Calculated properties

Formula, Space group, Case, Method, Remark, Result
N in an interstitial site at the commensurate NiAl(110)/low-quartz SiO2(0001) interface with O termination on the SiO2 side, -, "ground-state interstitial site, one solute per 1.74 nm² of interface, 15:8 surface-cell match, rotation angle 30°, SiO2 under 2.9% and 0.8% in-plane strain", r²SCAN, "not checked against measurements; an idealized interface, with no sites tried inside the SiO2; the partner has distorted", segregation energy from an interstitial site in bulk NiAl (negative if bound) -2.63 eV
GaN, P63mc, "ordered alloy with Al on 1 of 4 Ga sites, wurtzite structure, neutral Ga3AlN4 cell of symmetry P3m1, Al fills whole (0001) planes, in tension along [0001], other stresses relaxed", r²SCAN, on a coarse k-mesh that may miss the band edges, "band gap (from the highest filled to the lowest empty level, so zero if the guest adds carriers, at r2SCAN's highest stress) 1.23 eV"